Relaxed structures from a DFT study of the etch step (*Ge)2GeF2 + H2O(g) → (*Ge)GeF2(OH) + *GeH (H2O breaking the Ge-Ge back bond; once the site has reacted with 1 F2) on Ge(111), with one F on each top Ge atom

They can include metastable forms, forms that only their symmetry keeps from distorting, and reference structures, such as a clean host or a free molecule. Many lattices were held, and may come from another functional. Learned potentials proposed many of the starting structures, and made any amorphous part.

A slab (11 F, 54 Ge, 11 H and 1 O atoms), relaxed in r2SCAN+rVV10 with the first 27 atoms held:
77
Lattice="11.9997 0 0 -5.9999 10.3921 0 0 0 25" pbc="T T F"
H 0 0 6
H 4 0 6
H 8 0 6
H -2 3.464 6
H 2 3.464 6
H 6 3.464 6
H -4 6.928 6
H 0 6.928 6
H 4 6.928 6
Ge 0 0 7.541
Ge 4 0 7.541
Ge 8 0 7.541
Ge -2 3.464 7.541
Ge 2 3.464 7.541
Ge 6 3.464 7.541
Ge -4 6.928 7.541
Ge 0 6.928 7.541
Ge 4 6.928 7.541
Ge 0 2.309 8.358
Ge 4 2.309 8.358
Ge 8 2.309 8.358
Ge -2 5.773 8.358
Ge 2 5.773 8.358
Ge 6 5.773 8.358
Ge -4 9.237 8.358
Ge 0 9.237 8.358
Ge 4 9.237 8.358
Ge 4.003 2.197 10.731
Ge -0.004 2.316 10.79
Ge 8.011 2.322 10.798
Ge -2 5.787 10.794
Ge 2.022 5.792 10.812
Ge 5.983 5.771 10.809
Ge -4.047 9.209 10.804
Ge 0.049 9.207 10.816
Ge 3.982 9.237 10.828
Ge 3.999 4.479 11.451
Ge 1.988 1.14 11.588
Ge 6.024 1.141 11.596
Ge 10.005 1.164 11.638
Ge 0.012 4.633 11.588
Ge 7.998 4.636 11.617
Ge -2.002 8.108 11.585
Ge 5.959 8.076 11.709
Ge 2.027 8.08 11.785
F 3.947 6.268 13.602
Ge 4 4.459 13.857
Ge 2.035 1.298 14.022
Ge 5.982 1.315 14.037
Ge -0.024 4.709 14.031
Ge -2.009 8.196 14.023
Ge 10.014 1.226 14.095
Ge 8.032 4.739 14.073
Ge 6.025 8.23 14.185
Ge 1.939 8.231 14.322
Ge 4.013 0.116 14.781
Ge 0.083 0.169 14.844
Ge -1.994 3.541 14.825
Ge 1.971 3.593 14.818
Ge 6.033 3.614 14.832
Ge -3.976 7.044 14.847
Ge -0.08 6.99 14.841
Ge 7.946 0.2 14.862
Ge 4.017 7.681 15.447
F 4.095 6.106 16.198
F 4.03 0.052 16.524
F 0.253 0.37 16.565
F 7.929 0.454 16.596
F -1.966 3.549 16.566
F 2.026 3.572 16.553
F 5.966 3.562 16.565
F -0.412 6.759 16.555
F -3.906 6.979 16.585
F 4.278 8.819 16.754
O 1.81 8.056 17.144
H 1.006 7.709 17.55
H 2.104 8.812 17.667

A slab (11 F, 54 Ge, 11 H and 1 O atoms), relaxed in r2SCAN+rVV10 with the first 27 atoms held:
77
Lattice="11.9997 0 0 -5.9999 10.3921 0 0 0 25" pbc="T T F"
H 0 0 6
H 4 0 6
H 8 0 6
H -2 3.464 6
H 2 3.464 6
H 6 3.464 6
H -4 6.928 6
H 0 6.928 6
H 4 6.928 6
Ge 0 0 7.541
Ge 4 0 7.541
Ge 8 0 7.541
Ge -2 3.464 7.541
Ge 2 3.464 7.541
Ge 6 3.464 7.541
Ge -4 6.928 7.541
Ge 0 6.928 7.541
Ge 4 6.928 7.541
Ge 0 2.309 8.358
Ge 4 2.309 8.358
Ge 8 2.309 8.358
Ge -2 5.773 8.358
Ge 2 5.773 8.358
Ge 6 5.773 8.358
Ge -4 9.237 8.358
Ge 0 9.237 8.358
Ge 4 9.237 8.358
Ge 4.01 2.194 10.731
Ge -0.007 2.314 10.796
Ge 8.017 2.327 10.799
Ge -2 5.792 10.795
Ge 2.031 5.759 10.8
Ge 5.985 5.784 10.809
Ge -4.048 9.205 10.816
Ge 0.046 9.21 10.815
Ge 4.02 9.246 10.819
Ge 4.017 4.474 11.456
Ge 1.992 1.141 11.584
Ge 6.032 1.144 11.601
Ge 0.008 4.633 11.594
Ge 7.997 4.643 11.618
Ge -1.998 8.11 11.604
Ge 10.003 1.166 11.66
Ge 2.058 8.065 11.682
Ge 5.962 8.073 11.761
F 3.833 6.268 13.61
Ge 3.976 4.475 13.86
Ge 2.003 1.276 14.017
Ge 5.959 1.342 14.044
Ge -0.027 4.72 14.042
Ge 10.021 1.235 14.129
Ge 8.026 4.765 14.071
Ge -2.038 8.203 14.051
Ge 1.968 8.245 14.151
Ge 5.888 8.168 14.262
Ge 3.998 0.13 14.787
Ge 7.926 0.182 14.802
Ge -2.009 3.561 14.828
Ge 1.957 3.572 14.812
Ge 6.022 3.647 14.829
Ge -0.041 7.036 14.77
Ge -4.033 7.07 14.847
Ge 0.071 0.125 14.867
Ge 3.843 7.704 15.664
F 4.148 6.064 16.208
F 4.023 0.085 16.531
F 2.015 3.628 16.55
F -0.033 6.927 16.55
F 7.86 0.077 16.569
F 0.317 0.465 16.56
F -1.983 3.572 16.571
F 5.972 3.566 16.564
F -3.893 6.976 16.585
F 4.461 8.948 16.75
H 1.529 7.306 17.179
O 2.413 7.718 17.275
H 2.268 8.651 17.505

A slab (11 F, 54 Ge, 11 H and 1 O atoms), relaxed in r2SCAN+rVV10 with the first 27 atoms held:
77
Lattice="11.9997 0 0 -5.9999 10.3921 0 0 0 25" pbc="T T F"
H 0 0 6
H 4 0 6
H 8 0 6
H -2 3.464 6
H 2 3.464 6
H 6 3.464 6
H -4 6.928 6
H 0 6.928 6
H 4 6.928 6
Ge 0 0 7.541
Ge 4 0 7.541
Ge 8 0 7.541
Ge -2 3.464 7.541
Ge 2 3.464 7.541
Ge 6 3.464 7.541
Ge -4 6.928 7.541
Ge 0 6.928 7.541
Ge 4 6.928 7.541
Ge 0 2.309 8.358
Ge 4 2.309 8.358
Ge 8 2.309 8.358
Ge -2 5.773 8.358
Ge 2 5.773 8.358
Ge 6 5.773 8.358
Ge -4 9.237 8.358
Ge 0 9.237 8.358
Ge 4 9.237 8.358
Ge 4.013 2.24 10.757
Ge 0.018 2.324 10.796
Ge 8.019 2.326 10.798
Ge -2.004 5.774 10.806
Ge 2.01 5.777 10.79
Ge 5.995 5.775 10.832
Ge -4.064 9.208 10.843
Ge -0.037 9.246 10.752
Ge 3.997 9.242 10.807
Ge 4.003 4.527 11.529
Ge 1.949 8.117 11.517
Ge 2.01 1.148 11.617
Ge 6.037 1.14 11.597
Ge 10.023 1.169 11.616
Ge 0.015 4.634 11.62
Ge -2.011 8.091 11.605
Ge 8.001 4.626 11.67
Ge 5.932 8.064 11.793
Ge 4.166 4.352 13.949
Ge 2.045 8.134 13.914
Ge 6.145 1.105 14.038
F 4.737 6.064 14.043
H 3.359 7.423 14.049
Ge -1.897 8.13 14.044
Ge 10.097 1.225 14.066
Ge 2.157 1.322 14.062
Ge 0.036 4.697 14.077
Ge 8.039 4.693 14.143
Ge 6.12 8.265 14.328
Ge 4.102 0.046 14.796
Ge -1.948 3.528 14.84
Ge 0.119 7.007 14.796
Ge 2.148 10.365 14.768
Ge 0.164 0.227 14.861
Ge 6.156 3.35 14.882
Ge 2.059 3.635 14.876
Ge -3.864 7.018 14.875
Ge 4.916 7.262 16.248
O 3.212 6.781 16.321
F 4.08 0.017 16.536
F 5.784 5.756 16.467
F 0.161 7.032 16.54
F 2.133 10.246 16.509
F 0.125 0.375 16.596
F 6.08 3.077 16.595
F -1.913 3.487 16.58
F 2.054 3.59 16.613
F -3.685 7.057 16.609
H 2.861 6.875 17.22
F 5.207 8.115 17.714

A slab (11 F, 54 Ge, 11 H and 1 O atoms), relaxed in r2SCAN+rVV10 with the first 27 atoms held:
77
Lattice="11.9997 0 0 -5.9999 10.3921 0 0 0 25" pbc="T T F"
H 0 0 6
H 4 0 6
H 8 0 6
H -2 3.464 6
H 2 3.464 6
H 6 3.464 6
H -4 6.928 6
H 0 6.928 6
H 4 6.928 6
Ge 0 0 7.541
Ge 4 0 7.541
Ge 8 0 7.541
Ge -2 3.464 7.541
Ge 2 3.464 7.541
Ge 6 3.464 7.541
Ge -4 6.928 7.541
Ge 0 6.928 7.541
Ge 4 6.928 7.541
Ge 0 2.309 8.358
Ge 4 2.309 8.358
Ge 8 2.309 8.358
Ge -2 5.773 8.358
Ge 2 5.773 8.358
Ge 6 5.773 8.358
Ge -4 9.237 8.358
Ge 0 9.237 8.358
Ge 4 9.237 8.358
Ge 3.995 2.176 10.728
Ge -0.009 2.328 10.796
Ge 8.012 2.322 10.797
Ge -1.987 5.797 10.796
Ge 2.014 5.79 10.806
Ge 5.978 5.763 10.798
Ge -4.047 9.197 10.816
Ge 0.053 9.217 10.817
Ge 3.993 9.244 10.819
Ge 3.99 4.468 11.404
Ge 1.972 1.128 11.591
Ge 6.023 1.152 11.61
Ge 10.007 1.168 11.646
Ge 0.014 4.64 11.625
Ge 8.005 4.643 11.594
Ge -1.989 8.115 11.606
Ge 5.944 8.059 11.714
Ge 2.045 8.085 11.75
F 4.09 6.232 13.589
Ge 3.983 4.425 13.793
Ge 2.013 1.273 14.028
Ge 8.037 4.752 14.045
Ge 5.995 1.293 14.062
Ge 9.997 1.262 14.105
Ge 0 4.772 14.083
Ge -1.919 8.198 14.052
Ge 2.133 8.22 14.242
Ge 6.006 8.207 14.202
Ge 4.003 0.12 14.795
Ge 0.039 0.154 14.834
Ge -1.982 3.582 14.825
Ge 1.973 3.571 14.806
Ge 6.025 3.62 14.764
Ge -3.932 7.073 14.775
Ge 7.963 0.162 14.854
Ge 0.085 7.082 14.854
Ge 4.104 7.507 15.638
F 3.304 5.97 16.05
F 3.991 0.075 16.538
F 2.094 3.459 16.535
F 5.877 3.817 16.517
F 0.132 0.202 16.575
F 7.847 0.375 16.58
F -2.028 3.586 16.568
F -3.926 6.998 16.557
F -0.069 6.998 16.589
F 3.817 8.668 16.899
O 5.474 6.588 16.999
H 5.392 5.621 17.079
H 6.424 6.815 17.064

A slab (11 F, 54 Ge, 11 H and 1 O atoms), relaxed in r2SCAN+rVV10 with the first 27 atoms held:
77
Lattice="11.9997 0 0 -5.9999 10.3921 0 0 0 25" pbc="T T F"
H 0 0 6
H 4 0 6
H 8 0 6
H -2 3.464 6
H 2 3.464 6
H 6 3.464 6
H -4 6.928 6
H 0 6.928 6
H 4 6.928 6
Ge 0 0 7.541
Ge 4 0 7.541
Ge 8 0 7.541
Ge -2 3.464 7.541
Ge 2 3.464 7.541
Ge 6 3.464 7.541
Ge -4 6.928 7.541
Ge 0 6.928 7.541
Ge 4 6.928 7.541
Ge 0 2.309 8.358
Ge 4 2.309 8.358
Ge 8 2.309 8.358
Ge -2 5.773 8.358
Ge 2 5.773 8.358
Ge 6 5.773 8.358
Ge -4 9.237 8.358
Ge 0 9.237 8.358
Ge 4 9.237 8.358
Ge 4.002 2.192 10.732
Ge 0.007 2.316 10.778
Ge 8.011 2.329 10.793
Ge -1.998 5.793 10.794
Ge 2.027 5.794 10.808
Ge 5.981 5.769 10.807
Ge -4.043 9.202 10.815
Ge 0.052 9.206 10.819
Ge 3.986 9.233 10.825
Ge 3.998 4.476 11.446
Ge 1.988 1.134 11.596
Ge 6.025 1.143 11.594
Ge 10.015 1.167 11.6
Ge 0.017 4.631 11.566
Ge 8 4.642 11.616
Ge -1.995 8.11 11.612
Ge 5.956 8.069 11.721
Ge 2.033 8.081 11.79
F 3.923 6.279 13.583
Ge 3.991 4.467 13.851
Ge 10.023 1.246 14.039
Ge 2.031 1.287 14.036
Ge 5.973 1.324 14.033
Ge -0.014 4.721 13.997
Ge 8.035 4.741 14.072
Ge -2.005 8.194 14.064
Ge 6.014 8.225 14.209
Ge 1.927 8.262 14.328
Ge 4.016 0.121 14.805
Ge 0.058 0.171 14.837
Ge 7.967 0.246 14.832
Ge -1.978 3.551 14.799
Ge 1.963 3.59 14.805
Ge 6.026 3.625 14.82
Ge -3.981 7.04 14.865
Ge -0.065 6.983 14.857
Ge 3.991 7.655 15.452
F 3.996 6.043 16.145
F 4.004 0.111 16.548
F 8.076 0.665 16.537
F -1.936 3.538 16.538
F 2.012 3.578 16.541
F -0.348 6.568 16.54
F 0.137 0.309 16.57
F 5.94 3.57 16.554
F -3.916 6.958 16.604
F 4.075 8.644 16.884
O 1 8.727 16.995
H 1.427 9.425 17.509
H 0.605 8.1 17.611

A slab (11 F, 54 Ge, 11 H and 1 O atoms), relaxed in r2SCAN+rVV10 with the first 27 atoms held:
77
Lattice="11.9997 0 0 -5.9999 10.3921 0 0 0 25" pbc="T T F"
H 0 0 6
H 4 0 6
H 8 0 6
H -2 3.464 6
H 2 3.464 6
H 6 3.464 6
H -4 6.928 6
H 0 6.928 6
H 4 6.928 6
Ge 0 0 7.541
Ge 4 0 7.541
Ge 8 0 7.541
Ge -2 3.464 7.541
Ge 2 3.464 7.541
Ge 6 3.464 7.541
Ge -4 6.928 7.541
Ge 0 6.928 7.541
Ge 4 6.928 7.541
Ge 0 2.309 8.358
Ge 4 2.309 8.358
Ge 8 2.309 8.358
Ge -2 5.773 8.358
Ge 2 5.773 8.358
Ge 6 5.773 8.358
Ge -4 9.237 8.358
Ge 0 9.237 8.358
Ge 4 9.237 8.358
Ge 3.996 2.195 10.73
Ge -0.012 2.323 10.796
Ge 8.009 2.32 10.79
Ge -1.997 5.79 10.793
Ge 2.021 5.772 10.807
Ge 5.98 5.787 10.811
Ge -4.05 9.205 10.814
Ge 0.049 9.212 10.804
Ge 4.017 9.233 10.827
Ge 4.006 4.476 11.451
Ge 1.977 1.139 11.592
Ge 6.018 1.144 11.584
Ge 9.999 1.159 11.636
Ge 0.008 4.637 11.611
Ge 7.995 4.636 11.593
Ge -1.994 8.111 11.581
Ge 2.043 8.074 11.71
Ge 5.974 8.074 11.783
F 4.064 6.261 13.602
Ge 4.016 4.451 13.857
Ge 2.026 1.31 14.031
Ge 5.977 1.294 14.019
Ge 8.036 4.707 14.038
Ge -1.983 8.194 14.016
Ge 9.996 1.223 14.093
Ge -0.019 4.74 14.064
Ge 1.983 8.225 14.186
Ge 6.068 8.221 14.32
Ge 3.998 0.113 14.775
Ge 7.93 0.167 14.839
Ge -1.986 3.538 14.82
Ge 1.977 3.61 14.826
Ge 6.044 3.586 14.818
Ge -3.907 6.991 14.843
Ge -0.017 7.043 14.843
Ge 0.064 0.191 14.857
Ge 3.99 7.671 15.448
F 3.916 6.096 16.2
F 3.973 0.045 16.518
F 0.09 0.426 16.595
F 7.764 0.37 16.559
F -1.992 3.544 16.56
F 2.043 3.556 16.559
F 5.988 3.554 16.553
F -3.553 6.776 16.554
F -0.085 6.977 16.582
F 3.739 8.811 16.754
O 6.196 8.033 17.155
H 7.022 7.727 17.551
H 5.936 8.844 17.609

A slab (11 F, 54 Ge, 11 H and 1 O atoms), relaxed in r2SCAN+rVV10 with the first 27 atoms held:
77
Lattice="11.9997 0 0 -5.9999 10.3921 0 0 0 25" pbc="T T F"
H 0 0 6
H 4 0 6
H 8 0 6
H -2 3.464 6
H 2 3.464 6
H 6 3.464 6
H -4 6.928 6
H 0 6.928 6
H 4 6.928 6
Ge 0 0 7.541
Ge 4 0 7.541
Ge 8 0 7.541
Ge -2 3.464 7.541
Ge 2 3.464 7.541
Ge 6 3.464 7.541
Ge -4 6.928 7.541
Ge 0 6.928 7.541
Ge 4 6.928 7.541
Ge 0 2.309 8.358
Ge 4 2.309 8.358
Ge 8 2.309 8.358
Ge -2 5.773 8.358
Ge 2 5.773 8.358
Ge 6 5.773 8.358
Ge -4 9.237 8.358
Ge 0 9.237 8.358
Ge 4 9.237 8.358
Ge 3.998 2.233 10.75
Ge -0.013 2.315 10.793
Ge 8 2.325 10.798
Ge -1.993 5.784 10.797
Ge 2.025 5.773 10.812
Ge 5.986 5.765 10.795
Ge -4.004 9.229 10.778
Ge 0.064 9.22 10.83
Ge 4.006 9.238 10.818
Ge 4.007 4.513 11.523
Ge 1.98 1.142 11.59
Ge 6.007 1.158 11.615
Ge 9.991 1.162 11.63
Ge 0.012 4.625 11.612
Ge 7.999 4.638 11.615
Ge -1.984 8.107 11.583
Ge 6.014 8.081 11.619
Ge 2.061 8.062 11.761
F 3.273 6.208 13.731
Ge 1.887 1.133 14.031
Ge 3.846 4.497 13.951
Ge -2.02 8.184 14.017
Ge 9.927 1.205 14.087
Ge 5.872 1.38 14.058
Ge -0.034 4.686 14.064
Ge 8.012 4.72 14.07
Ge 6.04 8.12 14.06
Ge 1.877 8.257 14.29
H 4.889 7.235 14.477
Ge 11.904 0.008 14.848
Ge 3.944 0.095 14.789
Ge 1.884 3.412 14.828
Ge -2.02 3.518 14.827
Ge 5.95 3.707 14.844
Ge -3.965 7.026 14.811
Ge -0.107 6.992 14.825
Ge 7.839 0.221 14.852
O 3.667 5.805 16.24
Ge 3.134 7.51 16.276
F 3.984 0.048 16.529
F 0.127 0.232 16.556
F 7.913 0.234 16.597
F 1.985 3.396 16.57
F -2.005 3.516 16.567
F 5.908 3.642 16.584
F -0.262 6.868 16.557
F -3.935 6.985 16.552
F 4.538 8.469 16.652
H 3.612 5.377 17.109
F 2.216 7.646 17.72

A slab (11 F, 54 Ge, 11 H and 1 O atoms), relaxed in r2SCAN+rVV10 with the first 27 atoms held:
77
Lattice="11.9997 0 0 -5.9999 10.3921 0 0 0 25" pbc="T T F"
H 0 0 6
H 4 0 6
H 8 0 6
H -2 3.464 6
H 2 3.464 6
H 6 3.464 6
H -4 6.928 6
H 0 6.928 6
H 4 6.928 6
Ge 0 0 7.541
Ge 4 0 7.541
Ge 8 0 7.541
Ge -2 3.464 7.541
Ge 2 3.464 7.541
Ge 6 3.464 7.541
Ge -4 6.928 7.541
Ge 0 6.928 7.541
Ge 4 6.928 7.541
Ge 0 2.309 8.358
Ge 4 2.309 8.358
Ge 8 2.309 8.358
Ge -2 5.773 8.358
Ge 2 5.773 8.358
Ge 6 5.773 8.358
Ge -4 9.237 8.358
Ge 0 9.237 8.358
Ge 4 9.237 8.358
Ge 4.003 2.233 10.749
Ge -0.009 2.318 10.792
Ge 8.003 2.325 10.798
Ge -1.99 5.785 10.795
Ge 2.022 5.775 10.815
Ge 5.994 5.773 10.797
Ge -4.002 9.231 10.777
Ge 0.065 9.222 10.832
Ge 4.006 9.236 10.818
Ge 4.011 4.516 11.512
Ge 1.984 1.145 11.587
Ge 6.011 1.16 11.619
Ge 9.997 1.16 11.629
Ge 0.011 4.626 11.618
Ge 8.003 4.638 11.613
Ge -1.983 8.106 11.583
Ge 6.016 8.087 11.626
Ge 2.061 8.063 11.767
F 3.242 6.181 13.787
Ge 3.843 4.477 13.932
Ge 1.874 1.134 14.02
Ge -2.024 8.188 14.016
Ge 9.924 1.202 14.084
Ge 5.86 1.391 14.062
Ge -0.033 4.688 14.072
Ge 8.014 4.723 14.065
Ge 6.033 8.122 14.068
Ge 1.87 8.254 14.294
H 4.861 7.258 14.485
Ge 3.931 0.101 14.785
Ge 7.829 0.224 14.838
Ge 1.879 3.405 14.836
Ge -2.022 3.515 14.823
Ge -3.969 7.027 14.809
Ge -0.115 6.994 14.836
Ge 11.897 0.008 14.858
Ge 5.954 3.719 14.851
F 3.732 5.996 16.346
Ge 3.161 7.653 16.311
F 3.967 0.044 16.525
F 7.94 0.224 16.589
F 0.189 0.334 16.55
F 1.953 3.377 16.57
F 9.972 3.503 16.564
F 5.971 3.627 16.585
F -0.275 6.884 16.567
F -3.933 6.992 16.551
O 4.577 8.664 16.616
H 4.566 9.096 17.483
F 2.201 7.757 17.73

A slab (11 F, 54 Ge, 11 H and 1 O atoms), relaxed in r2SCAN+rVV10 with the first 27 atoms held:
77
Lattice="11.9997 0 0 -5.9999 10.3921 0 0 0 25" pbc="T T F"
H 0 0 6
H 4 0 6
H 8 0 6
H -2 3.464 6
H 2 3.464 6
H 6 3.464 6
H -4 6.928 6
H 0 6.928 6
H 4 6.928 6
Ge 0 0 7.541
Ge 4 0 7.541
Ge 8 0 7.541
Ge -2 3.464 7.541
Ge 2 3.464 7.541
Ge 6 3.464 7.541
Ge -4 6.928 7.541
Ge 0 6.928 7.541
Ge 4 6.928 7.541
Ge 0 2.309 8.358
Ge 4 2.309 8.358
Ge 8 2.309 8.358
Ge -2 5.773 8.358
Ge 2 5.773 8.358
Ge 6 5.773 8.358
Ge -4 9.237 8.358
Ge 0 9.237 8.358
Ge 4 9.237 8.358
Ge 3.998 2.233 10.749
Ge -0.002 2.322 10.798
Ge 8.013 2.317 10.793
Ge -2.002 5.781 10.799
Ge 2.015 5.767 10.797
Ge 5.979 5.769 10.813
Ge -4.06 9.218 10.831
Ge 0.004 9.23 10.777
Ge 3.997 9.235 10.818
Ge 3.998 4.512 11.523
Ge 6.021 1.145 11.586
Ge 1.993 1.154 11.613
Ge 10.008 1.159 11.631
Ge 0.008 4.635 11.617
Ge 7.996 4.626 11.618
Ge -2.01 8.104 11.589
Ge 1.989 8.085 11.616
Ge 5.945 8.059 11.761
F 4.722 6.216 13.721
Ge 6.112 1.147 14.025
Ge 4.16 4.503 13.951
Ge -1.968 8.183 14.029
Ge 10.076 1.203 14.087
Ge 2.13 1.374 14.056
Ge 0 4.722 14.074
Ge 8.048 4.686 14.073
Ge 1.967 8.138 14.054
Ge 6.127 8.249 14.291
H 3.129 7.269 14.471
Ge 8.092 0.023 14.842
Ge 4.066 0.099 14.792
Ge 0.163 0.213 14.848
Ge 6.123 3.423 14.828
Ge -1.964 3.515 14.83
Ge 2.059 3.701 14.845
Ge -3.884 6.992 14.835
Ge -0.014 7.03 14.816
O 4.319 5.805 16.22
Ge 4.862 7.509 16.28
F 4.037 0.084 16.533
F 0.094 0.212 16.594
F 7.871 0.237 16.552
F 6.027 3.397 16.57
F -1.966 3.499 16.571
F 2.112 3.646 16.586
F -3.742 6.875 16.569
F -0.023 6.998 16.557
F 3.461 8.473 16.651
H 4.357 5.363 17.082
F 5.759 7.616 17.739

A slab (11 F, 54 Ge, 11 H and 1 O atoms), relaxed in r2SCAN+rVV10 with the first 27 atoms held:
77
Lattice="11.9997 0 0 -5.9999 10.3921 0 0 0 25" pbc="T T F"
H 0 0 6
H 4 0 6
H 8 0 6
H -2 3.464 6
H 2 3.464 6
H 6 3.464 6
H -4 6.928 6
H 0 6.928 6
H 4 6.928 6
Ge 0 0 7.541
Ge 4 0 7.541
Ge 8 0 7.541
Ge -2 3.464 7.541
Ge 2 3.464 7.541
Ge 6 3.464 7.541
Ge -4 6.928 7.541
Ge 0 6.928 7.541
Ge 4 6.928 7.541
Ge 0 2.309 8.358
Ge 4 2.309 8.358
Ge 8 2.309 8.358
Ge -2 5.773 8.358
Ge 2 5.773 8.358
Ge 6 5.773 8.358
Ge -4 9.237 8.358
Ge 0 9.237 8.358
Ge 4 9.237 8.358
Ge 4 2.232 10.75
Ge 0 2.32 10.801
Ge 8.018 2.317 10.794
Ge -2.002 5.782 10.798
Ge 2.015 5.769 10.799
Ge 5.98 5.77 10.812
Ge -4.058 9.218 10.833
Ge 0.009 9.229 10.778
Ge 3.999 9.234 10.82
Ge 3.999 4.512 11.518
Ge 6.024 1.145 11.585
Ge 1.996 1.154 11.619
Ge 10.01 1.156 11.639
Ge 0.008 4.634 11.617
Ge 7.997 4.626 11.615
Ge -2.005 8.106 11.588
Ge 1.992 8.085 11.626
Ge 5.948 8.058 11.764
F 4.71 6.214 13.728
Ge 4.155 4.499 13.944
Ge 6.111 1.153 14.024
Ge -1.964 8.185 14.026
Ge 10.074 1.2 14.098
Ge 2.127 1.371 14.065
Ge -0.001 4.72 14.074
Ge 8.048 4.686 14.067
Ge 1.963 8.139 14.067
Ge 6.131 8.245 14.295
H 3.131 7.278 14.483
Ge 4.068 0.099 14.794
Ge 6.122 3.429 14.825
Ge -1.966 3.515 14.829
Ge 2.057 3.7 14.845
Ge -3.877 6.991 14.834
Ge -0.017 7.026 14.821
Ge 8.084 0.026 14.85
Ge 0.162 0.208 14.859
O 4.287 5.817 16.239
Ge 4.861 7.508 16.282
F 4.044 0.067 16.535
F 0.108 0.212 16.605
F 7.858 0.244 16.559
F 6.035 3.404 16.567
F -1.974 3.507 16.569
F 2.112 3.656 16.586
F -3.72 6.868 16.566
F -0.035 6.992 16.563
F 3.485 8.506 16.658
H 4.304 5.39 17.11
F 5.776 7.611 17.73
